Computed values

[WC] V4NiGa in Cmmm, (010) surface, 12.4 Å film: theoretical band-gap energy = 0.00 eV
[HSE06 hybrid DFT] Mg4Pb4Te3SSe4 in P1: theoretical band-gap energy = 1.12 eV
[GW (G₀W₀@r²SCAN)] KLi2SbSe4 in I-42m, (1 0 0) surface, 7.0 Å slab: theoretical band-gap energy = 4.40 eV
[optPBE-vdW] Ti3Mo3Ge2Si in P-62m, (10-10) surface, 12.0 Å slab: theoretical band-gap energy = 0.00 eV
[PBEsol+D3] SeS3 in P1: theoretical band-gap energy = 0.73 eV
[HSE06 hybrid DFT] BaGaSbF in P4/nmm, (1 0 0) surface, 7.2 Å slab: theoretical band-gap energy = 0.00 eV
[DFT (PBEsol)] CaIn2Ga2 in I4/mmm, (1 0 0) surface, 4.6 Å slab: theoretical band-gap energy = 0.00 eV
[BEEF-vdW] YTe2, slab cut parallel to the (100) plane, ~11 Å thick, outermost Te replaced by S: theoretical band-gap energy = 0.00 eV
[DFT (PBEsol)] Hf3Fe4In in C2/m: theoretical band-gap energy = 0.00 eV
[DFT (PBEsol)] RhPd in P3m1, (11-20) surface, 8.1 Å film: theoretical band-gap energy = 0.00 eV
[B3PW91] InGa3AsSb3 in Amm2: theoretical band-gap energy = 0.82 eV
[HSE06 hybrid DFT] PtNiZn3 in C2/c, (0 0 1) surface, 6.4 Å slab: theoretical band-gap energy = 0.00 eV